First-principles data

## gaseous TaOF⁺, doublet, cation of: fluorooxotantalum
ωB97X-D3(BJ) results
zero-point energy: 0.134 eV

## gaseous InMe2(OPh), name: dimethyl(phenoxo)indium
ωB97X-D3(BJ) results
zero-point energy: 4.536 eV

## gaseous TiMe2⁻, doublet, anion of: dimethyltitanium
ωB97X-D3(BJ) results
zero-point energy: 1.784 eV

## gaseous MgCp(NCO)⁻, doublet, anion of: (cyclopentadienyl)(isocyanato)magnesium
ωB97X-D3(BJ) results
zero-point energy: 2.610 eV

## gaseous AsMe2(NCO)⁺, doublet, cation of: (isocyanato)dimethylarsine
ωB97X-D3(BJ) results
zero-point energy: 2.405 eV

## gaseous Ir(hfac)(cod)⁺, doublet, cation of: (1,5-cyclooctadiene)(hexafluoroacetylacetonato)iridium
ωB97X-D3(BJ) results
zero-point energy: 6.934 eV

## gaseous COS, name: carbonyl sulfide
ωB97X-D3(BJ) results
zero-point energy: 0.257 eV

## gaseous Ru(acac)3, name: tris(acetylacetonato)ruthenium
ωB97X-D3(BJ) results
zero-point energy: 9.335 eV

## gaseous AlMe2(OH2)⁺, singlet, cation of: aquadimethylaluminium
ωB97X-D3(BJ) results
zero-point energy: 2.652 eV

## gaseous SiH2(CO)⁻, doublet, anion of: carbonyldihydridosilicon
ωB97X-D3(BJ) results
zero-point energy: 0.563 eV
lowest harmonic wavenumber: 241 cm-1
highest harmonic wavenumber: 2021 cm-1

## gaseous Al(OMe), name: methoxoaluminium
ωB97X-D3(BJ) results
zero-point energy: 1.133 eV
lowest harmonic wavenumber: 104 cm-1
highest harmonic wavenumber: 3102 cm-1

## gaseous AlPhCl, name: chloro(phenyl)aluminium
ωB97X-D3(BJ) results
zero-point energy: 2.530 eV

## gaseous SnMe3Br⁺, doublet, cation of: bromotrimethyltin
ωB97X-D3(BJ) results
zero-point energy: 2.922 eV

## gaseous AlMe2(PH3)⁻, singlet, anion of: dimethyl(phosphine)aluminium
ωB97X-D3(BJ) results
zero-point energy: 2.595 eV

## gaseous SnMe2(OMe)2, name: dimethoxodimethyltin
ωB97X-D3(BJ) results
zero-point energy: 4.239 eV

## gaseous Si(nPr)F3, name: trifluoro(propyl)silane
ωB97X-D3(BJ) results
zero-point energy: 2.841 eV

## gaseous (SiH2O)3, name: cyclotrisiloxane
ωB97X-D3(BJ) results
zero-point energy: 1.885 eV

## gaseous Al2Cl6, name: aluminium trichloride dimer
ωB97X-D3(BJ) results
zero-point energy: 0.308 eV
lowest harmonic wavenumber: 9 cm-1
highest harmonic wavenumber: 636 cm-1

## gaseous B(OMe), name: methoxoboron
ωB97X-D3(BJ) results
zero-point energy: 1.181 eV
lowest harmonic wavenumber: 62 cm-1
highest harmonic wavenumber: 3187 cm-1

## gaseous VH2⁺, quintet, rearranged, cation of: vanadium dihydride
ωB97X-D3(BJ) results
zero-point energy: 0.393 eV

## gaseous GaH2(AsH3), name: (arsine)dihydridogallium
ωB97X-D3(BJ) results
zero-point energy: 1.006 eV
lowest harmonic wavenumber: 128 cm-1
highest harmonic wavenumber: 2343 cm-1

## gaseous WF5(NEtMe), name: (ethylmethylamido)pentafluorotungsten
ωB97X-D3(BJ) results
zero-point energy: 3.370 eV

## gaseous GaH2Ph, name: dihydrido(phenyl)gallium
ωB97X-D3(BJ) results
zero-point energy: 2.853 eV

## gaseous SnCl2(NMe2)2⁺, doublet, cation of: dichlorobis(dimethylamido)tin
ωB97X-D3(BJ) results
zero-point energy: 4.515 eV